Formula, Symmetry, System, Functional, Remark, Result, experimental value
TlS, I4/mcm, on the lattice of TlSe, GGA-PBEsol, -, directionally averaged hole effective mass (harmonic mean) 0.622 m_e, "unstrained TlS (tetragonal, I4/mcm): hole mass 0.11 m_e (density-of-states)"
Ba3In2O6, I4/mmm, -, GGA-PBEsol, -, directionally averaged hole effective mass (harmonic mean) 0.937 m_e, -
C6H6BrN, P2_1/m, at 3 GPa, HSE06+D3(BJ), doubtful, directionally averaged hole effective mass (harmonic mean) 3.034 m_e, -
AgAlGeS4, I-4, -2% uniaxial strain along [001], GGA-PBEsol, -, directionally averaged hole effective mass (harmonic mean) 1.147 m_e; 50th-percentile optical transition energy 5.516 eV; E_strain 0.679 meV/atom; σ_uniaxial (tensile > 0) -0.470 GPa, -
pseudocubic Si3P4, P-43m, -, SCAN, -, directionally averaged hole effective mass (harmonic mean) 0.315 m_e, -
InSb3S2Te4, Pm, "+2% biaxial strain in the (001) plane, other dimensions held", rev-vdW-DF2, doubtful: the gap is so narrow that the bands may be inverted, directionally averaged hole effective mass (harmonic mean) 0.216 m_e, -
Cs2H2SSe, P-1, -, HSE, doubtful, directionally averaged hole effective mass (harmonic mean) 1.173 m_e, -
Ge2H6O2S, Cmcm, -, optB88-vdW, -, directionally averaged hole effective mass (harmonic mean) 1.436 m_e, -
CaInAlF6, P312, -, vdW-DF-C09, -, directionally averaged hole effective mass (harmonic mean) 1.599 m_e, -
SnBrI, Pnma, +0.5% biaxial strain in the (001) plane, DFT-LDA, -, directionally averaged hole effective mass (harmonic mean) 0.563 m_e, -
Sr2ZrSnO6, Fm-3m, -, r²SCAN, doubtful, directionally averaged hole effective mass (harmonic mean) 1.233 m_e, -
Ag3HfF7, Cm, "+2.4% uniaxial strain along [100], other dimensions held", r²SCAN, doubtful, directionally averaged hole effective mass (harmonic mean) 8.905 m_e, -
BaSr3SeTe3, Amm2, "+2% biaxial strain in the (010) plane, other dimensions held", GLLB-SC, -, directionally averaged hole effective mass (harmonic mean) 0.493 m_e, -
BiPSe3, P2_1/m, on the lattice of BiAsSe3, GGA-PBEsol, doubtful: the gap is so narrow that the bands may be inverted, directionally averaged hole effective mass (harmonic mean) 0.677 m_e, -
LuTaSe4, P2/c, -, r²SCAN, -, directionally averaged hole effective mass (harmonic mean) 0.338 m_e, -
lithium niobite, P6_3/mmc, +1.5% uniaxial strain along [1-100], mTASK, -, directionally averaged hole effective mass (harmonic mean) 0.635 m_e, -
SnZn2F6, P-62m, -, r²SCAN, doubtful, directionally averaged hole effective mass (harmonic mean) 2.347 m_e, -
Ag2Al2S3Te, C2, -0.8% uniaxial strain along [001], GGA-PBEsol, doubtful, directionally averaged hole effective mass (harmonic mean) 0.423 m_e, -
MnC18N5H16O4, P-1, -, rVV10, doubtful, directionally averaged hole effective mass (harmonic mean) 1.339 m_e, -
C8H7ClO2Ru, P-1, at 2 GPa, r2SCAN+rVV10, doubtful, directionally averaged hole effective mass (harmonic mean) 3.975 m_e, -
Ag2HgBr2I2, P1, -, DFT-LDA, -, directionally averaged hole effective mass (harmonic mean) 0.382 m_e, -
Ca2IrZnO6, R3, -, r²SCAN, -, directionally averaged hole effective mass (harmonic mean) 1.844 m_e; largest atomic spin magnetic moment 1.596 μB, -
Ga4B3P7, Imm2, -, GGA-PBEsol, -, directionally averaged hole effective mass (harmonic mean) 0.252 m_e, -
Ba2SnWS6, Pmn2_1, -, AM05, -, directionally averaged hole effective mass (harmonic mean) 0.940 m_e, -
Ag3TaSSe3, R3m, "+2% biaxial strain in the (11-20) plane, other dimensions held", GGA-PBEsol, -, directionally averaged hole effective mass (harmonic mean) 0.655 m_e; E_strain 3.930 meV/atom; average in-plane stress (σxx + σyy)/2 (tensile > 0) 1.135 GPa, -
WMo2Se6, P-6m2, -1.5% biaxial strain in the (0001) plane, r2SCAN+D3(BJ), -, directionally averaged hole effective mass (harmonic mean) 1.227 m_e; E_strain 7.121 meV/atom; average in-plane stress (σxx + σyy)/2 (tensile > 0) -3.569 GPa, -
GaAl3SbPAs2, Imm2, Imm2 order with 100% unlike pairs, GGA-PBEsol, -, directionally averaged hole effective mass (harmonic mean) 0.203 m_e; shear modulus (VRH average) 38.25 GPa; polycrystalline Young's modulus (Hill) 96.83 GPa; largest normal-mode wavenumber at the simulation cell's Brillouin-zone center 383.9 cm⁻¹; relative energy vs. Amm2 ordering 8.643 meV/atom; ν_VRH 0.266, -
Na2ThSb2, P-3m1, -, r2SCAN+SOC, doubtful, directionally averaged hole effective mass (harmonic mean) 0.389 m_e, -
Si3Ge4, C2/m, at 4 GPa, GGA-PBEsol, -, directionally averaged hole effective mass (harmonic mean) 0.149 m_e, -
CaSn2Te3, Immm, -, GLLB-SC, -, directionally averaged hole effective mass (harmonic mean) 0.151 m_e, -
CdAl2O4, Imma, +1.5% biaxial strain in the (001) plane, GGA-PBEsol, -, directionally averaged hole effective mass (harmonic mean) 1.091 m_e; E_strain 3.653 meV/atom; average in-plane stress (σxx + σyy)/2 (tensile > 0) 3.604 GPa, -
Pb4CdS2Se3, R-3m, -, GGA-PBEsol, -, directionally averaged hole effective mass (harmonic mean) 0.163 m_e; shear modulus (VRH average) 25.68 GPa; polycrystalline Young's modulus (Hill) 67.37 GPa; C11 91.09 GPa; C12 42.29 GPa, -